Calculated properties

Calculations on Sr3CaPt (space group C2/c, #15) with r²SCAN+rVV10 yield a shortest Ca–Pt distance of 2.84 Å and a shortest Sr–Pt distance of 2.94 Å.
With HSE06, we obtain for Cu6CmO8Cl (space group Fm-3m) a theoretical energy gap for one spin direction of 2.74 eV.
Calculations on VCrFe (space group P4/nmm) with r2SCAN yield a shortest V–Fe distance of 2.50 Å and a NN Cr–Cr separation of 2.54 Å.
With r2SCAN, we obtain for Ca4Ag2Sn (space group R-3m) a mean Bader effective charge Q_B of Ca of 1.29 e, a mean Bader effective charge Q_B of Ag of -1.72 e and a mean Bader effective charge Q_B of Sn of -1.73 e.
Calculations on K2CeAlSi4O12 (space group C2/c, #15) with r²SCAN+U yield a shortest Si–O distance of 1.60 Å, a shortest Al–O distance of 1.73 Å, a shortest Ce–O distance of 2.35 Å and a shortest K–O distance of 2.76 Å.
With r2SCAN, we obtain for KAcSnO4 (space group I4mm, #107) a per-atom electron population of the occupied K(3p) states of 5.9, an occupied K 3p band center relative to the valence band maximum of -11.40 eV, a per-atom electron population of the occupied Ac(6d) states of 1.1, an occupied Ac 6d band center relative to the valence band maximum of -1.71 eV, a per-atom electron population of the occupied Ac(5f) states of 0.4 and an occupied Ac 5f band center relative to the valence band maximum of -1.48 eV.
Calculations on ZnNi2WO6 (space group R3, #146) with r²SCAN+U yield a m_h* (ab plane) of 2.6 m0.
With r2SCAN, we obtain for Sc3AsSe2 (space group C2/m, #12) a bulk resistivity times mean free path along the axis where the product is largest of 18.7 ×10⁻¹⁶ Ω m².
With r²SCAN+rVV10 shifted to the HSE06 gap, we obtain for RbSi3As3 (space group Pbam, #55) a refractive index along the a axis at 589 nm of 3.20, a refractive index along the b axis at 589 nm of 3.04 and a n_c(589 nm) of 3.45.
With HSE06, we obtain for BaTi2TeO8 (space group C2/m) a theoretical minimum vertical gap between the valence and conduction bands of 5.15 eV, a theoretical band gap including spin-orbit coupling of 4.94 eV and a theoretical lowest direct bandgap including spin-orbit interaction of 5.15 eV.
Calculations on HfCuZnSn (space group Pmmm, #47) with r2SCAN yield a CIE 1976 lightness of 77, a colour parameter a* of -2, a b* of 0.00 and a C* value in CIELAB color space of 2.
With r2SCAN, we obtain for LaMgIn3 (space group I-4m2, #119) a mean Bader effective charge Q_B of La of 1.38 e, a mean Bader effective charge Q_B of Mg of 1.45 e and a mean Bader effective charge Q_B of In of -0.95 e.
With r²SCAN+rVV10, we obtain for C20H44Li2N4 (space group P-1, #2) an effective mass of holes at 9° to the c-axis of 3.7 m0, an effective mass of holes at 15° to the a-axis of 12 m0 and an effective mass of holes at 9° to the ac-plane normal of 18 m0.
With r2SCAN, we obtain for Gd-211 (space group Pnma, #62) a bulk modulus B_0 of 127 GPa.
With r²SCAN+rVV10, we obtain for C13H8Br2INO (space group P-1) a hole effective mass at 16° from [1−11] of 1.2 m0, a hole effective mass at 15° from [10−1] of 8.5 m0 and a hole effective mass at 10° from the b axis of 12 m0.
Calculations on BaAg3In2 (space group Cmcm, #63) with r2SCAN yield an unscreened Drude plasma energy of 3.51 eV, a minimum Drude plasma frequency over polarization directions of 2.90 eV, a lowest plasmon excitation energy of 8.99 eV, a plasmonic FOM (−Re ε/Im ε) at 633 nm of 0.45, a total solar absorptance of an opaque surface of 37 % and a visible light transmittance of a 10 nm film of 30 %.